Q: What does hybrid DFT (HSE06) give for the (100) face of strontium scandium arsenide SrScAs (space group #129) (thickness t = 19.1 Å)?
A: The calculated Eg is 0.00 eV.

Task: estimate the DFT (r2SCAN) result for a neutral Sb-site vacancy in In3As2Sb (space group #186) (cell size N_atoms = 36) (remark: doubtful: the moment doesn't fit the electron count, so bands are partly filled on this k-mesh).
Answer: calculated energy gap between occupied and unoccupied states 0.000 eV

Task: estimate the DFT (LDA) result for a N-for-O substitution in lanthanum gallium oxide La3GaO (space group #166) (1 in every 7 substituted) (remark: doubtful: it includes the strain energy of another functional's geometry).
Answer: substitutional energy 2.66 eV

Q: What does RS-DDH give for the strontium aluminum hafnium oxide SrAl6HfO12 (space group #5)?
A: The calculated widest band gap in the vicinity of the Fermi level is 6.630 eV and the calculated energy gap between occupied and unoccupied states is 6.630 eV.